Computed values

Compound, Symmetry, Theory, Remark, Net moment [μB/atom]
Ga₂Se₃, "R3m, no. 160", r2SCAN+rVV10, -, 0.0
Nb₇Mo₂Pd, "R3̄m, no. 166", rev-vdW-DF2, -, 0.0
Na₂Hg₃PbBi₄, "P4/mmm, no. 123", r²SCAN, -, 0.0
Na₂LuInO₄, "C2/m, no. 12", r2SCAN+rVV10, -, 0.0
YBi2O4I, P4/mmm, r²SCAN, -, 0.0
SbTeI, "Pnma, no. 62", HSE06+D3, -, 0.0
CsF₃, "R3̄m, no. 166", r2SCANh, -, 0.0
YbAuSb, P63mc, GGA-PBEsol, -, 0.0
B27-TiB, -, r²SCAN, -, 0.0
Tc3IrSi4, R3, r²SCAN, -, 0.0
Mg₆RhGe₂H₆, "P3̄m1, no. 164", r²SCAN, -, 0.0
NaBeBN2, Ima2, r²SCAN, -, 0.0
Ga3SbO7, R-3c, r²SCAN, -, 0.0
PrMg2P2, P-3m1, r²SCAN, 4f moments left out, 0.0
Lu₂Y₂ThIn₃, "Cmcm, no. 63", r²SCAN, the magnetic order is undecided, 0.0
YbInBi, "P4/nmm, no. 129", r²SCAN, -, 0.0
LaNiNH, "Pmmm, no. 47", r²SCAN, -, 0.0
NaNi₂S₃, "P3̄m1, no. 164", r²SCAN, -, 0.0
TlSmO2, R-3m, r²SCAN, 4f moments left out, 0.0
AuIn₄, "P4/mcc, no. 124", r2SCAN+rVV10, -, 0.0
MgMn₂B₄, "Immm, no. 71", r²SCAN, -, 0.0
PtGe₂, "Pa3̄, no. 205", GGA-PBE, -, 0.0
ZrGeSb, "Pnma, no. 62", GGA-PBEsol, -, 0.0
RhPS, "Pca2₁, no. 29", HSE, -, 0.0